Simulation summary

Pd7SnTe2 [I4/mmm] by r2SCAN meta-GGA -> colour CIELAB (L*) 78, colour CIELAB (a*) 5, colour CIELAB (b*) 10, colour CIELAB (C*) 11
orthorhombic Li2PdO2 [Immm, No. 71] by r²SCAN+SOC -> valence spin splitting 0.00 meV, valence spin splitting coefficient α 0.00 eV Å, conduction spin splitting 0.00 meV, conduction spin splitting coefficient α 0.00 eV Å